Computed values

Task: estimate the r2SCAN+rVV10 result for C12H6Li2O4(001) surface in P21/c, monoclinic (terminated by H over O, from the bulk band edges).
Answer: electron affinity 3.25 eV